InGaZnO4 (amorphous), O atom (neighbours Zn at 1.98 Å (which has 4 O), In at 2.08 Å (5 O), In at 2.13 Å (4 O), Ga at 2.32 Å (4 O); 2.23 Å from the defect) at an O vacancy (charge 0; the missing O was bonded to 1 In, 2 Ga and 1 Zn; nearest metals Ga at 1.5 Å, Ga at 1.7 Å, Zn at 2.2 Å, In at 2.4 Å and Ga at 3.5 Å) by LAK with a full core hole on r²SCAN geometries (remark: such values missed their lab check; a learned potential made the glass) -> O K-edge XAS onset shift vs. the same atom in the defect-free structure -0.15 eV, O K-edge XAS spectral centroid relative to that of the same atom in the absence of the defect -0.14 eV